Si(110) covered with hydrogen except at the reacting site, those unreacted Si-H bonds that were held in place (7 per cell) around the step SiHCl3(g) → SiCl3* + H* (at two bonded surface atoms (bare Si and bare Si)), in-plane cell area of 1.3 nm² | finite-field PBEsol (remark: not checked against measurements; the product may have lower forms; each bond is taken as a local mode) | summed infrared intensity of their stretches (after the step, field normal to the surface): 32 km/mol
OH-terminated m-HfO₂(001) (7.6 bridging OH nm⁻²), N atom (in C8H26N4Zr; bonded to H, 2 C and Zr; donating an H bond to O; one of 2 alike) of reacted Zr(NMe2)4 (turned into C8H26N4Zr (with H2 from the slab, on O)), areal coverage of 0.95 per square nanometer | PBEsol ΔSCF on r2SCAN+rVV10 geometries (remark: not checked against measurements; other products may be lower) | core-level N 1s binding-energy shift (relative to N bonded to 2 C and Zr in gaseous Zr(NMe2)4): 1.54 eV
α-Al₂O₃ (R3̄c, #167), Al-site Rh, charge -2, spin 1, about C3 symmetry, nucleus: Al with 6 O at 1.81 to 2.08 Å, 2.75 Å from the atom with the most spin, mean of 3 alike | PBEsol on HSE06 geometries (remark: the isotropic part lacks core polarization) | isotropic ²⁷Al hyperfine coupling a: -2.20 MHz | axial ²⁷Al hyperfine coupling b (A∥ = a + 2b): 0.77 MHz
Ga on As's site near the interface of HfO2 on GaAs(110), 7.3 Å into the GaAs from interface 1, the upper (110) face of GaAs against HfO2, at a site bonded to 4 Ga | hybrid DFT (HSE06) (remark: one site in one model) | net spin moment (charge state -1): 1 μB | length of the Ga atom's shortest bond, to Ga (charge state -1): 2.388 Å | intrinsic atomic orbital (IAO) charge of the Ga atom (charge state -1): -0.28 e | largest Hirshfeld spin of one atom, on Ga (charge state -1): 0.21 μB
amorphous phase of In-Ga-Zn-O with 2:1:3 cation stoichiometry, O atom (bonded to 1 In and 2 Ga at 1.82 to 2.10 Å), quenched structure 5, no defects | r2SCAN with semicore states (remark: such values missed their lab check; a learned potential made the glass) | quadrupole coupling C_Q of ¹⁷O: 3.79 MHz
Sn-substituted AlN (P63mc, Al-site dopant fraction 6.25%, dopant concentration 3.0×10²¹ cm⁻³), periodically doped with neutral impurities, r2SCAN cell parameters from before doping, excluding SOC | LAK on r2SCAN geometries (remark: not checked against measurements) | calculated band gap of the undoped host: 5.365 eV | calculated gap between the doped cell's filled and empty bands (at the sampled k-points): 0.260 eV
gas-phase dissociation Ge(hmds)2⁻ → Ge(hmds)⁻ + hmds, hmds: bis(trimethylsilyl)amido | ωB97M-V//ωB97X-D3(BJ) (remark: not checked against measurements) | dissociation energy at 0 K: 3.64 eV
beta-Si₃N₄ (P6₃/m, #176), N vacancy neighboring Si-site Hf, on N bonded to 3 Si at 1.74 Å on average, magnetization 1 μB per cell at charge -2 and 0 μB per cell at charge -3 | DD-r2SCAN (remark: such values missed their lab check) | emission width at 0 K (hole capture at charge -3): 0.64 eV